Calculations on an isolated pair of neutral La and Au atoms (lowest electronic state found, relative to the separate atoms) with scalar-relativistic CCSD(T) (remark: not checked against measurements) yield an interaction energy ΔE$_{int}$ at 1.6 Å of 22.62 eV, an interaction energy ΔE$_{int}$ at 1.8 Å of 8.319 eV, an interaction energy ΔE$_{int}$ at 2 Å of 1.928 eV, an interaction energy ΔE$_{int}$ at 2.2 Å of -1.110 eV and an interaction energy ΔE$_{int}$ at 2.4 Å of -2.552 eV. With PBEsol + transition-state theory with r²SCAN vibrations, we obtain for an Os self-interstitial in OsAl (space group Pm$\bar{3}$m) (remark: the same calculation in r2SCAN missed its lab check on diffusion in compounds) a log10 D$_{d}$ (D$_{d}$ in cm²/s, diffusivity of the defect itself, T = 300 °C) of -4.6. Calculations on the reaction Ca* + F* + Hacac(g) → Ca(acac)* + HF(g) at a top Ca atom (originally bonded to 7 F) on CaF$_{2}$ (111) (in-plane supercell area: 1.52 nm2) with r²SCAN+rVV10 (remark: not checked against measurements) yield a reaction energy for uptake of the ligand of 0.50 eV. With r²SCAN+rVV10//rev-vdW-DF2, we obtain for layer of I adatoms on the Al-terminated (100) surface of NiAl (periodic surface cell of 1.0 square nanometres) (remark: not checked against measurements) an average formation energy per adsorbate with respect to I2 gas, 1.0 adsorbates/nm² of -2.42 eV, an average formation energy per adsorbate with respect to I2 gas, 2.0 adsorbates/nm² of -2.44 eV, an average formation energy per adsorbate with respect to I2 gas, 3.0 adsorbates/nm² of -2.43 eV, an average formation energy per adsorbate with respect to I2 gas, 4.0 adsorbates/nm² of -2.43 eV, an average formation energy per adsorbate with respect to I2 gas, 5.0 adsorbates/nm² of -2.37 eV and an average formation energy per adsorbate with respect to I2 gas, 6.0 adsorbates/nm² of -2.30 eV. Calculations on an O atom (bonded to 4 In; 2.62 Å from the defect) at interstitial H (charge -1; as H on metal; nearest metals In at 1.9 Å, In at 2.0 Å, In at 2.8 Å, In at 2.8 Å and In at 3.1 Å) in a-In$_{2}$O$_{3}$ with HSE06 on r²SCAN geometries (remark: such values missed their lab check; a learned potential made the glass; usually not the lowest form at this charge; includes a lasting rearrangement of the glass) yield a ¹⁷O NMR quadrupolar coupling parameter C_Q of -2.36 MHz. With r²SCAN+rVV10, we obtain for t-phase (P42/nmc) HfO$_{2}$ with Al dopants on 6.25% of cation sites and both compensating (1.56%) and uncompensated (1.56%) vacancies on the O sublattice (fully relaxed, single Hf$_{30}$Al$_{2}$O$_{62}$ SQS) (remark: this method missed its lab check; the tetragonal cell is distorted, and is tetragonal only on average; the cell is held, and may deform if free) a mean static dielectric constant at fixed strain of 27.8, a lowest principal clamped static permittivity ε^S of 20.3, a median principal value of the static relative permittivity tensor, constant strain of 29.8 and a largest principal static ε$_{r}$ at constant strain of 33.4. With r²SCAN+rVV10, we obtain for the reaction Al-O + HF → Al-F + H-O of one molecule with one Al-O bond in HfAl$_{2}$O$_{5}$ (amorphous) (lowest among the bonds of this kind examined) (remark: this method missed its lab check on reaction energies; a learned potential made the glass; the search is unsure in glasses with a metal; includes a lasting rearrangement of the glass) a ΔE$_{r}$ with respect to the isolated gas molecule and the empty glass host (exothermic if < 0) of -1.70 eV. Calculations on a trivalent carbon defect bonded to three silicon atoms near the interface of SiO$_{2}$ on the polar faces of 4H-SiC (0.8 Å into the 4H-SiC from interface 2, the C face, (000-1), of 4H-SiC against SiO2, total charge 0, reaction: C• + HF → C-F + H) with hybrid DFT (HSE06) (remark: one path at one site in one model; not checked against measurements) yield a forward activation energy of 2.86 eV, a reverse activation energy of 0.92 eV and a ΔE = E$_{final}$ − E$_{initial}$ of 1.94 eV.